Calculated properties

| compound | system | theory | remark | result |
|---|---|---|---|---|
| reaction IrO(Cp)* → Ir(Cp)* + O* on Ir(100) | - | rev-vdW-DF2 | this method puts whole depositions too far uphill; an adsorbate's ring lies on the surface, and has nearly left its metal | ΔE_rxn (species adsorbed separately) -0.26 eV |
| the reaction N2H4* → NH2NH* + H* on Mo(321) precovered with 3.0 (CH3)3CN per nm² | 1.67 nm² cell | rev-vdW-DF2 | not checked against measurements; the layer rearranges into a lower form than its reference; the layer has a lower arrangement that the search missed; the search may have missed a lower arrangement of the layer | ΔE_rxn (species adsorbed separately) -1.15 eV |
| surface reaction ZrF4* + AlI2* → AlFI2* + ZrF3* on Al-terminated D0_23-ZrAl3(110) | - | r2SCAN+rVV10//rev-vdW-DF2 | this method puts whole depositions too far uphill | ΔE_rxn (species adsorbed separately) 0.52 eV |
| geminal-silanol-terminated α-quartz SiO2(0001) (9.7 OH nm⁻²) | etch step (*O)SiF3 + HCl(g) + NH3(g) → *OH + NH3(g) + SiClF3(g) (HCl breaking the last Si-O back bond, with NH3 as the proton's relay; once the site has reacted with 1 HF), 1.44 nm² surface cell | HSE06-D3(BJ)//r2SCAN+rVV10 | not checked against measurements | overall reaction energy (isolated reactants to isolated products) 0.25 eV; relative energy of the adsorbed product state (separated reactants = 0) -0.21 eV; product desorption energy (total for both gas molecules) 0.46 eV |